Q: What does PBEsol give for Fe3Co4Pd [Pm]?
A: The formation energy is 0.06 eV per atom.

Q: What does PBEsol give for Fe3GeN [Cmcm] (remark: doubtful)?
A: The formation energy is -0.22 eV per atom.